Simulation summary

Experiment gives SnMg2O4 (Fd-3m) a density of 4.74 g/cm³. Within r2SCAN, normal spinel SnMg<sub>2</sub>O<sub>4</sub> in Fd-3m, cubic is found to have a theoretical density of 4.88 g/cm3, an E<sub>hull</sub> (compound itself excluded from the hull) of 37 meV atom⁻¹ and an atomization energy per atom of 5.05 eV/atom.